Computed values

[DFT (PBEsol)] cubic perovskite CsGeCl₃: volume = 28.1 Å³ per atom
[r2SCAN+rVV10] Se1 Sn1 Te1 (space group #156), on the lattice of PtSeTe: elastic Debye temperature = 152.5 K
[DFT (PBE)] As1 Ga3 In1 N2 P1 (space group #8): volume = 17.5 Å³ per atom
[DFT (PBE)] TiO₂ (anatase): lowest optical phonon at the zone centre (negative if imaginary) = 118.3 cm⁻¹, mean electronic relative permittivity = 6.716, long-wavelength refractive index (mean over directions) = 2.591, birefringence (extraordinary less ordinary index) = -0.107 [experiment: electronic permittivity = 6.25 (anatase, single crystal, from square of refractive index), refractive index = 2.5 (anatase, rounded value), size of the birefringence = 0.073 (anatase, at 589 nm, uniaxial negative)]